DFT results

F-terminated amorphous HfO2 (6.7 F nm⁻²), MoOCl4 adsorbed, 1.19 nm² cell by r2SCAN+rVV10 (remark: one patch of a glass that a learned potential made; the slab has a lower form) => shortest molybdenum–fluorine distance, from the molecule to the surface 2.18 angstrom, shortest chlorine–hafnium distance, from the molecule to the surface 2.76 angstrom, Δd_max(Mo–Cl)/d0 upon adsorption 5 %, Bader charge of the adsorbate 0.02 e